First-principles data

We ran r²SCAN on the (010) Sc2Ge2Te5 surface (space group Cm, #8) (5.8 Å film) and found that its electron affinity (EA) is 3.6 eV.

When the point defect Li_i[0] in HfZr3S6Se2 (space group P1, #1) (24-atom cell) is calculated with vdW-DF3-opt2, the calculated max. energy gap near E_F is 0.429 eV and the calculated energy of the lowest unoccupied state relative to the highest occupied state is 0.000 eV.

When Si substituting for C in Ta2CN (space group P-6m2) (1 in 8) is calculated with GGA-PBEsol, the density of states within about 0.4 eV of the Fermi energy is 0.552 states/eV per atom.

When W3MoC4 (space group Imm2, #44) is calculated with MVS, the density of states within about 0.2 eV of the Fermi energy is 0.133 states/eV per atom.

When the point defect Ni_P[0] in HfNiP (space group Pnma, #62) (24-atom cell, from the pure elements) is calculated with r²SCAN, the E_f is 1.9 eV.

We ran GGA-PBEsol on a thin film exposing the (0001) face of La2Pd6P (about 11 Å thick (on the ordered crystal's own axes)) and found that its density of states within about 0.2 eV of the Fermi energy is 0.417 states/eV per atom.

We ran BLYP on Ge substituting for Ga in Pt2AgGa (space group P4/mmm) (1 in 8) and found that its density of states within about 0.4 eV of the Fermi energy is 0.261 states/eV per atom.

We ran HSEsol on the (100) surface of Ta2Mo (space group C2/m) (12.0 Å film) (remark: doubtful) and found that its density of states within about 0.2 eV of the Fermi energy is 0.852 states/eV per atom.

When the (100) BaVAs2O8 surface (space group C2/m, #12) (4.1 Å film) is calculated with vdW-DF2, the magnetization M is 0.0 μB/atom.

When a freestanding sheet of TaOI2 (space group C2/m, #12) (1 layer) is calculated with HSE06+D3, the mean nearest-neighbour (NN) spacing is 2.376 Å, the geometric thickness (center to center of the outermost atoms) is 4.605 Å, the a-axis length is 3.864 Å and the lattice constant b is 7.433 Å.

When the (10-11) Y4Ir2Pd surface (space group R-3m, #166) (4.1 Å film) is calculated with r²SCAN, the density of states within about 0.2 eV of the Fermi energy is 0.703 states/eV per atom.

When OsRu8As6 (space group R-3, #148) is calculated with r2SCAN+SOC, the density of states within about 0.4 eV of the Fermi energy is 0.659 states/eV per atom.

When the (100) surface of ScPtCu (space group I4mm) (8.4 Å film) is calculated with BEEF-vdW (remark: doubtful: it includes the strain energy of another functional's geometry), the surface energy γ is 1.7 J m⁻².

When Sc3Co2Pd (space group P4/mmm, #123) is calculated with BEEF-vdW, the density of states within about 0.2 eV of the Fermi energy is 0.421 states/eV per atom, the spin polarization around the Fermi energy is 38.52 % and the highest spin moment of any atom is 0.846 μ_B.

When the (110) surface of cubic BAs (space group F-43m) (6.8 Å film) is calculated with r²SCAN, the surface energy γ is 1.6 J m⁻².

When the (100) surface of Nb3Ru4Cu (space group I4/mmm) (4.4 Å film) is calculated with GGA-PBEsol, the workfunction is 4.6 eV.